{"compound": "Ni3CuIn2", "space_group": "P-6m2", "system": "P = 12 GPa", "method": "DFT-PBEsol", "volume per atom [Å3/atom]": 12.8}